Computed values

cubic ZnGa5O8 [F-43m]; r2SCAN; bulk modulus B: 189 GPa
trigonal MgZr3Tc8 [P3m1]; r2SCAN; theoretical E_gap: 0.0 eV
monoclinic Tl3MoF6 [P2_1/c]; r2SCAN+U; V/N: 19 Å³/atom
rhombohedral MnZnAl3Sb3Te2 [R3m]; HSE06; theoretical minimum direct energy gap: 1.62 eV
cubic LiTiPtIn [F-43m], temperature: 600, bands: hse06, carriers: holes, doping: 19; AMSET without the carriers' screening of phonons (r2SCAN's bands fitted to HSE06's, with spin-orbit coupling); AMSET-calculated hole mobility μh at 600 K: 14 cm²/(V s); μh (AMSET, 600 K, second-best axis): 14 cm²/(V s); relative contribution of polar optical phonons to hole scattering in the pure crystal at 600 K: 88 %; polar optical phonon scattering rate of holes in the pure crystal at 600 K: 77.1 per ps; hole mobility at p = 10¹⁹ cm⁻³ and 600 K (AMSET): 13 cm²/(V s); AMSET electrical conductivity at 600 K for a hole concentration of 10¹⁹ cm⁻³: 21 S/cm
monoclinic Mg2Nb2O7 [C2/c], temperature: 300; r2SCAN; phonon thermal conductivity along the c axis at 300 K from r2SCAN Boltzmann transport calculations: 6.53 W/mK
monoclinic SrCa6Pd3O12 [C2], (11-1) surface; r2SCAN; surface energy σ: 0.9 J/m^2
trigonal Sc4Nb5C4N5 [P-3m1]; r2SCAN; 300 K resistivity of 8-nm-wide square nanowires calculated with the r²SCAN functional: 80.5 μΩ-cm
C7H12 [P-1]; the Bethe-Salpeter equation (on r2SCAN's bands); Bethe-Salpeter binding energy Eb of the first singlet exciton: 1.058 eV; splitting between the lowest singlet and the lowest bright exciton: 0.000 meV; energy of the first non-dark singlet exciton relative to the lowest singlet: 0.000 meV; total oscillator strength f_tot of the first bright exciton: 3.43 per nm³; polarization-maximized oscillator strength of the lowest bright excitonic transition: 10.3 per nm³; E(S1) − E(T1): 2342.4 meV
CuAu-type In0.5Ga0.5P, temperature: 300; Boltzmann equation in r2SCAN+rVV10; average κ_lat (r2SCAN+vdW, 300 K): 58.3 W/mK; lattice thermal conductivity along the least conductive direction at 300 K (BTE, r2SCAN): 50.85 W/mK; κL,max/κL,min at 300 K (r2SCAN, BTE): 1.22; mean ratio of phonon line width to phonon frequency at 300 K (DFT-BTE, r2SCAN): 0.26 %; fraction of the phonon thermal conductivity carried by interband tunneling at 300 K (r2SCAN BTE): 0.05 %
LiSiC2 [I-4m2], gap: G0W0; G0W0 from r2SCAN; minimum vertical gap from one-shot GW before the excitonic correction: 3.31 eV
rhombohedral Fe2F9 [R32], (10-10) surface; r2SCAN+U; surface energy σ: 0.2 J/m^2